Simulation summary

With r2SCAN, we obtain for Sc2SbSe (R-3m) a formation energy of -1.5 eV per atom.
With r2SCAN, we obtain for Ti4Pt13Au3 (P-3m1) a formation energy of -0.7 eV per atom.
With r2SCAN, we obtain for Ni2Pt7 (No. 71) a magnetic moment of 0.5 μB per atom.
Calculations on K2ZnSiSe4 (100) (No. 121) with r2SCAN yield a surface energy of 0.3 J/m².
With r2SCANh, we obtain for Ag16Cd7PdGe8S32 (P1) a calculated band gap with spin-orbit coupling of 0.87 eV, a density of 4.79 g/cm³ and an energy above competing phases of 20 meV/atom.
Calculations on Ni2Sn (No. 139) with r2SCAN yield a density of 9.18 g/cm³, an energy above competing phases of 91 meV/atom and a states at Fermi level of 0.68 per eV per atom.
With r2SCAN+rVV10, we obtain for BaCa2Te3 (01-14) (No. 164) a surface energy of 0.4 J/m².
With r2SCAN, we obtain for Pt2Ge (10-10) (No. 147) a surface energy of 1.1 J/m².
With r2SCAN, we obtain for the (21-30) surface of Tc2MnPd3 (P-62m) a surface energy of 2.0 J/m².
Calculations on CoNi2 (P-3m1) (j: 1.2, double counting: fixed, kelvin: 600) with r2SCAN+DMFT at 600 K with J = 1.2 eV and a fixed double counting yield a magnetic ions' share of the states at the poorer edge of the gap by DMFT, taken as 0 if there is no gap or a wide band sets it of 0.00 %.
With G0W0@r2SCAN (with r2SCAN's spin-orbit coupling added), we obtain for MgBeTe2 (No. 122) a calculated least direct gap by G0W0 with spin-orbit coupling of 3.27 eV and a calculated excess of the least direct gap over the band gap by G0W0 with spin-orbit coupling of 0.00 eV.
Calculations on the (201) surface of Pt3InSn5 (C2/m) with r2SCAN yield a surface energy of 0.7 J/m².
With r2SCAN, we obtain for L11 PtCu (No. 166) a density of 15.79 g/cm³, an energy above competing phases of -25 meV/atom, a cohesive energy of 4.96 eV/atom and a states at Fermi level of 0.38 per eV per atom. As measured, PtCu (hongshiite, R-3m) has a density of 15.75 g/cm³.
With r2SCAN, we obtain for Ba6ZrO8 (No. 225) a formation energy of -3.0 eV per atom.
With r2SCAN, we obtain for the (201) surface of Ca2PtO4 (Pbam) a surface energy of 1.1 J/m².
With r2SCAN, we obtain for BIBO (No. 29) a shear modulus of 115 GPa and a Young's modulus of 274 GPa.